Computed values

| Compound | Space group | Case | Method | net spin moment [μ_B/atom] |
|---|---|---|---|---|
| HfTi₂VO₈ | C222 | (100) biaxial strain, ε = +0.8% | SCAN | 0.1 |
| Ir₂Co₅ | R-3m | (0001) biaxial strain, ε = +0.75% | DFT-PBEsol | 1.2 |
| Fe₂Co₇Pd₃ | Cm | - | DFT-HSE06 | 1.7 |
| TaTi5C4 | P3m1 | - | DFT-r2SCAN | 0.1 |